First-principles data

HSE06-D3(BJ)//r²SCAN+rVV10 run on amorphous SiO2 surface with an OH density of 4.1 nm⁻², reaction O-[C3H9Si]* + AlMe2(OiPr) → O-AlMe(OiPr)* + [C3H9Si]Me (AlMe2(OiPr) = isopropoxodimethylaluminium) at a full inhibitor layer of (dimethylamino)trimethylsilane (bound by SiMe3(NMe2) + H* → SiC3H9* + C2H7N; 2.8 per nm²), less one molecule per cell,, 1.45 nm² periodic slab model (remark: not checked against measurements; one patch of a glass that a learned potential made; the slab has a lower form) finished: ΔE‡ relative to the separated reactants = 0.69 eV, activation barrier relative to the adsorbed state = 1.79 eV, energy of the adsorbed products relative to the separated reactants = -1.37 eV, overall reaction energy, separated reactants to separated products = -1.29 eV
r²SCAN run on α-alumina in R-3c, rhombohedral, Ru interstitial defect, overall spin moment 0 μB when the defect charge is +2, 1 μB when it is +1 (remark: such values missed their lab check) finished: Franck–Condon energy E_FC in final charge state +2, from the ground-state geometry of initial charge state +1 = 1.68 eV, Huang–Rhys factor S for relaxation in charge state +2 from the geometry of charge state +1 = 23, effective phonon energy at charge +2, +2/+1 configuration coordinate = 68 meV, Franck–Condon energy E_FC in final charge state +1, from the ground-state geometry of initial charge state +2 = 1.68 eV, Huang–Rhys factor S for relaxation in charge state +1 from the geometry of charge state +2 = 24, effective phonon energy at charge +1, +2/+1 configuration coordinate = 64 meV
r²SCAN run on amorphous In-Ga-Zn-O (In:Ga:Zn = 3:1:2), In atom (with a share of the trapped electrons; neighbours O at 2.09, 2.17, 2.31, 2.42 and 2.45 Å; nearest metal In at 3.03 Å; 1.65 Å from the defect) at an O vacancy (charge 0; the missing O was bonded to 2 In and 1 Ga; nearest metals In at 1.5 Å, In at 1.6 Å, Ga at 2.9 Å, Ga at 3.1 Å and In at 3.4 Å) (remark: such values missed their lab check, which had only other elements; a learned potential made the glass; it may ionize in a larger cell; includes a lasting rearrangement of the glass; the sign means little, as η is near 1) finished: ¹¹⁵In quadrupole coupling C_Q (eQV_zz/h) = -247 MHz, quadrupolar asymmetry parameter η_Q = 0.79
r²SCAN run on amorphous In-Ga-Zn-O (In:Ga:Zn = 3:1:1), O atom (bonded to 3 In and 1 Ga; 2.70 Å from the defect) at an O vacancy holding one H (charge +1; as H on metal; the missing O was bonded to 3 In; nearest metals In at 2.1 Å, In at 2.1 Å, In at 2.1 Å, Ga at 3.5 Å and In at 3.8 Å) (remark: not checked against measurements; a learned potential made the glass; without the cell's charged background, about 0.2 eV higher per unit of positive charge; with the core hole its sign may differ) finished: initial-state O 1s core-level binding energy shift relative to the O average in the defect-free film = 0.41 eV, initial-state O 1s core-level binding energy shift relative to the same atom in the defect-free structure = 0.17 eV
r²SCAN-D4//ωB97X-D3(BJ) run on gas-phase dissociative electron attachment e⁻ + HfF3(NMe2) → HfF2(NMe2)⁻ + F (remark: not checked against measurements) finished: 0 K thermochemical limit for the reaction = 6.26 eV
r²SCAN+rVV10 run on wz-ZnO with a cation-site Mg concentration of 50%, zero stress, single Zn24Mg24O48 SQS, homogeneous polarization switching via the nonpolar h-BN-like phase finished: c-axis spontaneous polarization, half the polarization change on switching = 80.6 μC/cm², mean anion–cation relative displacement = 1.177 Å, Z* of an anion averaged over its travel = -2.00 e
r²SCAN ΔSCF on r²SCAN+rVV10 geometries run on uncovered (110) face of tungsten, surface W atom (bonded to H and 10 W, and to C of the adsorbate; level with the adsorbate-free surface's top heavy atom; one of 3 alike) beside intact adsorbed Ru(EtCp)2, adsorbate coverage of 0.88 per nm² (remark: its lab check passed, but had no case like this; partly dissociated, with a bond stretched by over 18%) finished: binding energy of the W 4f7/2 photoemission line (zero at the Fermi level, calibrated using one measured line) = 31.28 eV, E_B(W 4f7/2) − E_B(substrate W 4f7/2) = -0.12 eV, initial-state contribution to the W 4f7/2 core-level shift relative to the substrate peak = -0.01 eV, final-state component of the W 4f7/2 CLS (referenced to the substrate line) = -0.11 eV
transition-state theory on CCSD(T)//PBE0-D3(BJ) run on the gas-phase reaction Ru(EtCp)Et(CO)2 + H2 → Ru(EtCp)H(CO)2 + C2H6 (remark: not checked against measurements; oxidative addition wasn't searched) finished: base-10 logarithm of the per-molecule reaction rate in s⁻¹ at 200 °C and p(co-reactant) = 100 Pa = -18.3, base-10 logarithm of the per-molecule reaction rate in s⁻¹ at 300 °C and p(co-reactant) = 100 Pa = -14.4, base-10 logarithm of the per-molecule reaction rate in s⁻¹ at 400 °C and p(co-reactant) = 100 Pa = -11.6